{"compound": "MnTeO3", "space_group": "Pnma, No. 62", "method": "DFT (r2SCAN)", "mass density [g/cc]": 5.91, "decomposition energy (negative if stable) [meV/atom]": 90, "energy of cohesion [eV/atom]": 4.24}